Computed values

| Compound | System | Method | Remark | Calculated mean energy of the in-gap dopant band (VBM = 0) [eV] | Calculated lower edge of the impurity band (IB) in the bandgap relative to EV [eV] | Calculated in-gap impurity band maximum above the valence band edge [eV] | Fractional occupancy f of the in-gap impurity band [%] | Percentage selenium character of the dopant-induced band in the gap [%] | Contribution of the atoms neighboring Se to the in-gap impurity band [%] |
|---|---|---|---|---|---|---|---|---|---|
| 4H-SiC:Se (P63mc, [Se] = 3.0×10²¹ cm⁻³, 6.25% of Si sites) | periodically repeated neutral dopants, k site coordinated by 4 C, r2SCAN lattice constants of the pristine host, site symmetry m, no SOC | HSE06 on r2SCAN geometries | not checked against measurements; another form is close in energy, and other methods may prefer it | 1.73 | 0.50 | 2.34 | 100 | 28 | 44 |
| Se-substituted SnO₂ (P42/mnm, Sn-site dopant fraction x = 4.17%, N_Se = 1.1×10²¹ cm⁻³) | neutral dopants on a regular lattice, r2SCAN cell of the dopant-free crystal, SOC off | HSE06 on r2SCAN geometries | not checked against measurements | 0.92 | 0.70 | 0.98 | 100 | 19 | 57 |